Calculated properties

DFT (PBEsol) run on one adsorbed Co atom on an Ru(101̄0) substrate (remark: the same calculation in r2SCAN+rVV10 missed its lab check on metal adatoms) finished: adatom binding energy relative to the free atom (negative = bound) = -5.210 eV
DFT (r2SCAN) run on W-site Ti at the symmetric tilt grain boundary with (112) boundary plane and [11̄0] tilt axis in C11b WSi₂, segregation site: most compressed W, boundary area per solute atom = 0.82 nm² (remark: not checked against measurements) finished: segregation energy relative to a substitutional site in bulk WSi₂ (negative = favorable segregation) = -0.03 eV
HISS run on As dangling bond (back-bonded to two Ga and one In) near the Al₂O₃/In₀.₅Ga₀.₅As(110) interface, 1.0 Å into the In0.5Ga0.5As from interface 1, the upper (110) face of In0.5Ga0.5As against Al2O3, total charge 0, reaction: among the atoms of As• + HCl, a step that breaks As-Ga, Al-O, Al-O, Al-O, Al-Cl and O-H and forms As-Cl, Ga-O, Al-O, Al-H, O-Al, Al-O and Al-H (remark: one path at one site in one model; a more direct path may be much lower; may include a change elsewhere in the stack; the reactants have a lower arrangement; not checked against measurements) finished: forward activation energy = 2.81 eV
binary-encounter-Bethe (BEB) theory on G0W0 levels//ωB97X-D3(BJ) run on gaseous GeH2F, name: fluorogermyl radical (remark: this method missed its lab check) finished: maximum total electron-impact ionization cross section = 5.21 Å²
hybrid DFT (HSE06) run on wz-GaN with a cation-site Cr concentration of 25%, unstressed single-domain crystal, disorder represented by a single Ga₃₆Cr₁₂N₄₈ quasirandom cell (remark: not checked against measurements; an electronic state is unsure) finished: stiffness tensor element c11 = 271 GPa, stiffness tensor element c12 = 195 GPa, stiffness tensor element c13 = 120 GPa, stiffness tensor element c33 = 301 GPa, stiffness tensor element c44 = 79 GPa
rev-vdW-DF2 run on diffusive transport of hydrogen in the bulk of molybdenum (remark: the same calculation in r2SCAN missed its lab check) finished: excess energy of H on a substitutional site over the most favorable H configuration there = 1.85 eV, excess energy of H on an interstitial site over the most favorable H configuration there = 0.00 eV
HISS run on C_Si near the interface of SiO₂ on polar 4H-SiC faces, structure model 3, Si-face 4H-SiC (0001) with SiO₂, interface 1, site 0.8 Å inside the 4H-SiC bonded to 3 C atoms and 1 O atoms (remark: one site in one model; its rebonding leaves an atom further out short of a bond; the same calculation in HSE06 missed its lab check) finished: effective correlation energy U_eff at charge state +1 = -0.26 eV
optB88-vdW//rev-vdW-DF2 run on CH3 adsorbed on Al/Co-terminated CoAl(110) precovered with 3.3 PF3 per nm², 0.91 nm² cell (remark: the same calculation in rev-vdW-DF2 missed its lab check on clean surfaces) finished: ΔE_ads (negative for stable adsorption) = -2.26 eV, adsorption energy relative to that on the clean surface (positive = destabilized) = -0.09 eV
rev-vdW-DF2 run on elementary step MoNBr₂* → MoBr₂* + N* over Mo/N-terminated β-Mo₂N(001) (remark: this method missed its lab check; a lower path, on which other bonds change too, may exist; a much lower path may exist) finished: activation energy (E_a) relative to the adsorbed reactant state = 1.24 eV
DFT (r2SCAN) run on HfSi₂ [#63], cleavage fracture on (110) planes, C49, cell axes c < a < b, cleavage between planes separated by 0.70 Å, Si exposed on each surface finished: bonds cut per unit area of the cleavage plane = 36.5 per nm², longitudinal elastic constant normal to the plane = 267 GPa
hybrid DFT (HSE06) run on c-In₂O₃, Ag_In center, charge -1, spin 1/2, on the In site with 6 O at a mean 2.19 Å, about C2 symmetry, nucleus: In with 6 O at 2.13 to 2.25 Å, 3.43 Å from the atom with the most spin, mean of 2 alike finished: indium-115 quadrupole coupling constant eQV_zz/h = 161 MHz, EFG asymmetry (V_xx − V_yy)/V_zz = 0.72, local spin population from Voronoi analysis = -0.001 electrons, s-orbital spin population in the atom's PAW sphere = -0.001 electrons, PAW-sphere p spin population of the atom = -0.001 electrons
DFT (r2SCAN) run on antipolar orthorhombic (Pbca) ZrO2 with Be on 3.12% of the cation sites and compensating vacancies on 1.56% of the O sites, clamped to the polar phase's (001) plane at -2% biaxial strain, in its own lowest orientation, one quasi-random Zr31BeO63 cell (remark: not checked against measurements) finished: minimum pseudocubic lattice parameter = 4.987 angstrom, middle pseudocubic lattice parameter = 5.180 angstrom, longest pseudocubic lattice parameter = 5.274 angstrom
r2SCAN-D4/SMD//B3LYP-D4 run on Si–O bond cleavage in Si(OH)₃-OHf(OH)₃ (hafnium silicate cluster model) by HF₂⁻ in aqueous solution, plus 3 explicit H2O, etchant conc. 1 M, proceeding associatively (remark: this method missed its lab check; the metal has fewer neighbors than in many solids, so may react far more easily than its film; the metal may hold too few waters; forms with a further bridge, which can be much lower, were left out) finished: log₁₀(k_TST/s⁻¹) per bond (25 °C, [etchant] = 1 M) = 2.1
r2SCAN on HSE06 geometries run on C [#227], Fe_C center, charge +1, spin 1/2, about D2d symmetry, nucleus: C with 4 C at 1.53 to 1.54 Å, 3.91 Å from the atom with the most spin, mean of 8 alike (remark: in a test radical the isotropic part was over 25% off the all-electron value) finished: carbon-13 contact hyperfine coupling = -1.52 MHz, anisotropic ¹³C HFC A_aniso (A∥ = A_iso + 2A_aniso) = -0.20 MHz
B3LYP-D4/C-PCM with no outer waters run on [Fe(C₂H₃O₂)(OH)(H₂O)₄]⁰(aq), octahedral, quintet, ligand bound by 1 carboxyl O; ligand, in any protonation state: acetate finished: length of the O–H bond to the most positive H atom = 0.970 angstrom, E_ZPE = 414.9 kJ mol⁻¹, coordination number of iron = 6
DD-RSH-CAM run on MgZnSe₂ [#115], Taᵢ center, chemically ordered alloy (remark: a lower state may be missing; this method missed its lab check on levels) finished: PL band width W(300 K) for hole capture by the +1 state = 0.45 eV
a mean-field microkinetic model on optB88-vdW//rev-vdW-DF2 (worse than guessing on published processes) run on thermal ALD of Cu on Cu(111) from Cu(hfac)(cod), then HI, then H2, doses: 10 Pa for 2 s then 100 Pa for 10 s then 100 Pa for 10 s, with 5 s purges, cod: 1,5-cyclooctadiene, hfac: hexafluoroacetylacetonate (remark: this model missed its lab check; the precursor already loosens a ligand as it lands; the model has no sink for the precursor's carbon, so any that stays limits growth; no sign that the precursor is stable; the window has gaps) finished: high-temperature end of the ALD window for a scan from 50 to 400 °C = 400 °C
hybrid DFT (HSE06) run on monoclinic Ga₂O₃, (Fe_Ga + Ge_Ga) complex, charge +1, spin 5/2, on the Ga site with 4 O at a mean 1.84 Å and the Ga site with 6 O at a mean 2.00 Å, about C1 symmetry, nucleus: O with 3 Ga at 1.87 to 2.09 Å and 1 Fe at 2.05 Å, 2.05 Å from the atom with the most spin finished: PAW-sphere p spin population of the atom = 0.069 electrons
transition-state theory on RPBE//r2SCAN+rVV10 run on clean (110) facet of In₀.₅Ga₀.₅As, etch step Cl2(g) → Cl (on 1 As) + Cl (on 1 Ga) (Cl2 breaking its Cl-Cl bond), supercell cross-section 1.46 nm² (remark: not checked against measurements; the alloy is an ordered stand-in) finished: base-10 logarithm of the rate constant k (s⁻¹) for crossing the activation barrier from the initial state of the reaction path at 25 °C = 10.3, base-10 logarithm of the rate constant k (s⁻¹) for crossing the activation barrier from the initial state of the reaction path at 250 °C = 11.2, base-10 logarithm of the rate constant k (s⁻¹) for crossing the activation barrier from the initial state of the reaction path at 600 °C = 11.7
r2SCAN+rVV10 run on short-circuited TaC(111)/Al₀.₇₅Y₀.₂₅N(0001)/TaC(111) capacitor with a wurtzite film and Ta-terminated electrodes, abrupt single-domain model, film of 8 cation layers, zigzag-chain ordering of the minority cation, NaCl-type TaC coherently strained to the film, at the interface where P points from the film into the electrode (remark: not checked against measurements; the electrode is strained by up to 6.2%) finished: surface density of contacts between the film's N and the electrode's Ta = 2.7 per nm², closest N(film)···Ta(electrode) contact = 2.34 angstrom, average contact length d_avg from nitrogen in the film to tantalum in the electrode = 2.34 angstrom, surface density of contacts between the film's Al and the electrode's Ta = 24.2 per nm², closest Al(film)···Ta(electrode) contact = 2.92 angstrom, average contact length d_avg from aluminum in the film to tantalum in the electrode = 3.02 angstrom
DFT (PBEsol) run on (2×1) reconstruction of clean Si(001), band of the Si-Ge stretch of GeH3 bonded to Si (mixed with the motion of the slab's own bonds; one mode per cell) at the reacting site after the step GeH4(g) → GeH3* + H* (at the two atoms of one dimer (bare Si and bare Sn)), supercell cross-section 2.4 nm² (remark: the product may have lower forms; less sure, as it couples to atoms that were held) finished: wave number (harmonic) = 395 cm-1
rev-vdW-DF2//r2SCAN+rVV10 run on (011̄2) surface of α-AlF₃ at its pentacoordinate site, ligand transfer F* + GaCl3 → Cl* + GaFCl2, which hands Cl to a top Al atom (originally bonded to 5 F), 1.92 nm^2 surface supercell (remark: not checked against measurements) finished: energy of the lowest-energy bound state located relative to the separated reactants = -1.58 eV
r2SCAN+rVV10 run on acetylacetone (enol) adsorbed on α-cristobalite SiO2(101) with 4.9 OCH3 per nm², 0.61 intact molecules per nm² (remark: distant slab atoms move, so it may depend on the cell's size) finished: d_min(H_ads···O_surf), nonbonded = 2.38 angstrom
r2SCAN+rVV10 with HSE06 band edges run on Ge₄Se₃S [#2], Ruᵢ center, ordered structure, atoms exchanged with the bulk elements (remark: a lower state may be missing; not checked against measurements) finished: formation energy (E_F = E_g/2) = 1.13 eV, favoured charge state with the Fermi energy at the middle of the band gap = 0.00 e